Calculated properties

We ran r2SCAN+rVV10 on Ba6Si2I3Br (space group C2/m) and found that its 4p-projected electron count per Br site in the occupied bands is 5.8 and its occupied Br 4p band centre relative to E_F is -5.75 eV.
We ran r2SCAN on BaIn4Ga (space group Cmcm) and found that its 4s-projected electron count per Ga site in the occupied bands is 1.2, its occupied Ga 4s band centre relative to E_F is -6.26 eV, its 4p-projected electron count per Ga site in the occupied bands is 2.3 and its occupied Ga 4p band centre relative to E_F is -3.43 eV.
When triiron tetraselenide (space group P-1) is calculated with r2SCAN, the 3d-projected electron count per Fe site in the occupied bands is 6.5, the occupied Fe 3d band centre relative to E_F is -3.54 eV, the 4p-projected electron count per Se site in the occupied bands is 4.6 and the occupied Se 4p band centre relative to E_F is -3.56 eV.
When Lu₃Ni₆Si₂ (space group Im-3m) is calculated with r2SCAN, the 3p-projected electron count per Si site in the occupied bands is 3.1 and the occupied Si 3p band centre relative to E_F is -4.10 eV.
We ran r2SCAN on Sc₆Si₂SbSe₃ (space group C2/m) and found that its 5p-projected electron count per Sb site in the occupied bands is 4.0, its occupied Sb 5p band centre relative to E_F is -2.85 eV, its 4p-projected electron count per Se site in the occupied bands is 4.8 and its occupied Se 4p band centre relative to E_F is -4.50 eV.
We ran r2SCAN on Tm₈CoIn₃ (space group P6₃mc) and found that its 5d-projected electron count per Tm site in the occupied bands is 2.0, its occupied Tm 5d band centre relative to E_F is -1.59 eV, its 3d-projected electron count per Co site in the occupied bands is 7.9, its occupied Co 3d band centre relative to E_F is -1.62 eV, its 5s-projected electron count per In site in the occupied bands is 1.1 and its occupied In 5s band centre relative to E_F is -5.94 eV.
When AgBi(SO4)2 (space group R-3) is calculated with r2SCAN, the 4d-projected electron count per Ag site in the occupied bands is 10, the normalized first moment of the occupied Ag 4d projected density of states about the VBM is -0.65 eV, the 6s-projected electron count per Bi site in the occupied bands is 1.9, the normalized first moment of the occupied Bi 6s projected density of states about the VBM is -8.57 eV, the 6p-projected electron count per Bi site in the occupied bands is 1.1 and the normalized first moment of the occupied Bi 6p projected density of states about the VBM is -5.62 eV.
When TbIrGe₂ (space group Immm) is calculated with r2SCAN, the 4p-projected electron count per Ge site in the occupied bands is 2.8 and the occupied Ge 4p band centre relative to E_F is -3.47 eV.